Computed values

wz-AlN with a cation-site Sc concentration of 27.1% ((0001) film at +1% biaxial strain, one quasi-random Al35Sc13N48 cell, lowest unconstrained path found for polarization reversal in 48 formula units) was studied in r2SCAN+rVV10, where its volume per cation site at the transition state equals 22.83 Å3, its ratio of lattice constants c/a at the transition state equals 1.521 and its calculated E$_{gap}$ (at the transition state) equals 3.2 eV.
vacancy-compensated ZrO$_{2}$:Y (space group Pca21, 12.5 at.% Y on a cation basis, 3.12% of O sites empty, dopants filling neighboring cation planes ⊥ c in turn) (stress-free, Zr28Y4O62 cell) was studied in r2SCAN+rVV10 (remark: the polar phase is strongly distorted), where its volume/cation equals 34.40 Å3 and its mean polar off-site displacement of the anion sublattice from fluorite equals 0.176 Å.
wz-AlN:Ca,Sn with 12.5% Ca and 12.5% Sn as percentages of all cation sites (stress-free, one quasi-random Al36Ca6Sn6N48 cell) was studied in r2SCAN+rVV10, where its volume/cation equals 23.35 Å3, its c/a ratio equals 1.590 and its average internal cell parameter u, in units of c equals 0.3840.
wurtzite GaN with B on 8.33% of the cation sites ((0001) film at 0% biaxial strain, one quasi-random Ga44B4N48 cell, uniform polarization reversal through the layered hexagonal structure) was studied in r2SCAN+rVV10, where its volume per cation site at the transition state equals 21.94 Å3, its ratio of lattice constants c/a at the transition state equals 1.660 and its calculated E$_{gap}$ (at the transition state) equals 2.7 eV.
polar orthorhombic (Pca21) Hf0.5Zr0.5O2 with Si on 3.12% of the cation sites and uncompensated vacancies on 1.56% of the O sites (stress-free, one quasi-random Zr16Hf15SiO63 cell) was studied in r2SCAN+rVV10, where its volume/cation equals 33.51 Å3 and its mean polar off-site displacement of the anion sublattice from fluorite equals 0.268 Å.
Within r2SCAN+rVV10, Al-doped polar orthorhombic Hf$_{0.5}$Zr$_{0.5}$O$_{2}$ (Pca2₁) with Al on 6.25% of cation sites and charge-compensating vacancies on 1.56% of O sites ((001) film at 0% biaxial strain, one quasi-random Hf15Zr15Al2O63 cell) is found to have a volume/cation of 33.21 Å3, a mean polar off-site displacement of the anion sublattice from fluorite of 0.236 Å and an average in-plane normal stress, (σ$_{1}$ + σ$_{2}$)/2, tension positive of 0.0 GPa.
Within r2SCAN+rVV10, polar orthorhombic (Pca21) Hf$_{0.5}$Zr$_{0.5}$O$_{2}$ with Ti on 6.25% of the cation sites ((001) film at +2% biaxial strain, one quasi-random Hf15Zr15Ti2O64 cell, lowest unconstrained path found for polarization reversal in 32 formula units) is found to have a volume per cation site at the transition state of 34.38 Å3 and a calculated E$_{gap}$ (at the transition state) of 3.5 eV.
Within r2SCAN+rVV10, Gd-doped polar orthorhombic HfO$_{2}$ (Pca2₁) with Gd on 12.5% of cation sites and charge-compensating vacancies on 3.12% of O sites (stress-free, one quasi-random Hf28Gd4O62 cell, lowest unconstrained path found for polarization reversal in 32 formula units) (remark: the saddle is unconfirmed; 4f levels left out) is found to have a volume per cation site at the transition state of 34.01 Å3 and a calculated E$_{gap}$ (at the transition state) of 4.5 eV.